{"compound": "Na3As-type Li3P", "method": "HSE06@PBE", "calculated Eg (direct) [eV]": 2.911}
{"compound": "La2Ni8SiGe", "space_group": "Immm", "method": "DFT (r2SCAN)", "N(E) within ~0.4 eV of EF [states/eV per atom]": 0.604, "maximum zone-centre vibrational frequency of the computational cell [1/cm]": 345.7, "mixing enthalpy with respect to Cmmm LaNi4Si and Cmmm LaNi4Ge [meV/atom]": 0.070}
{"compound": "ordered Cd0.5Hg0.5Se", "space_group": "No. 8", "system": "+1.5% (001) biaxial strain", "method": "DFT (r2SCAN)", "remark": "doubtful: the gap is so narrow that the bands may be crossed or inverted", "calculated band gap [eV]": 0.13}
{"compound": "TiAl7", "space_group": "No. 225", "method": "DFT (PBEsol)", "calculated band gap [eV]": 0.00}
{"compound": "SrTiSi2O7", "space_group": "No. 63", "system": "+0.75% [001] uniaxial strain", "method": "DFT (r2SCAN)", "distance from O to its farthest first-shell neighbor [angstrom]": 1.664, "avg. transverse strain εT [%]": -0.178}
{"compound": "MgCdHg2S4", "space_group": "No. 6", "method": "DFT (LDA)", "heat of formation [eV atom⁻¹]": -0.66}
{"compound": "LiYLuF7", "space_group": "Amm2", "method": "DFT (r2SCAN)", "lowest q = 0 optical phonon frequency ν_opt (minus sign if imaginary) [1/cm]": -255.7, "average high-frequency dielectric constant": 1.997, "n∞ (orientational average)": 1.413}
{"compound": "ordered HgSe0.4Te0.6", "space_group": "No. 160", "system": "under uniaxial strain of +1.5% in the [1-100] direction, other dimensions fixed", "method": "DFT (r2SCAN)", "strain energy [meV/atom]": 1.437, "axial stress under uniaxial loading (tensile positive) [GPa]": 0.942}
{"compound": "Cs2NaInBr2Cl4", "space_group": "No. 139", "method": "r2SCAN+D3(BJ)", "low-frequency dielectric constant": 7.4}
{"compound": "In4SnGeS2", "space_group": "No. 82", "method": "OFR2", "heat of formation [eV atom⁻¹]": -0.28}
{"compound": "GaBAs2", "space_group": "No. 160", "system": "at a pressure of 7.5 GPa", "method": "MACE-MPA-0 (machine-learned potential)", "lowest q = 0 optical phonon frequency ν_opt (minus sign if imaginary) [1/cm]": 82.57}
{"compound": "K2Na2SeTe", "space_group": "P4mm", "method": "LAK", "remark": "doubtful", "hole effective mass mh* harmonically averaged over directions [m_e]": 0.903}
{"compound": "IrCo3GeSi3", "space_group": "R3", "method": "DFT (PBEsol)", "remark": "without LO-TO splitting", "highest Γ-point phonon frequency [1/cm]": 409}
{"compound": "SrAsH", "space_group": "No. 160", "method": "rMGGAC", "hole effective mass mh* harmonically averaged over directions [m_e]": 0.342}
{"compound": "Cd2ZnO3", "space_group": "No. 9", "system": "at a pressure of 10 GPa", "method": "DFT (LDA)", "cell volume per atom [Å^3/atom]": 11.0}
{"compound": "MgRhCu2", "space_group": "No. 119", "system": "in the MgAgCu2 lattice", "method": "LDA+SOC", "N(E) within ~0.2 eV of EF [states/eV per atom]": 0.578, "average vF [10⁵ m/s]": 4.280}